First-principles data

| crystal | theory | remark | work per unit area to separate the interface into two free surfaces [J m⁻²] |
|---|---|---|---|
| P-6m2 WN(0001) on Cm AlGa3N4(010) [wurtzite (11-20)] | r2SCAN+rVV10 | this method failed a lab check: work of separation | 4.35 |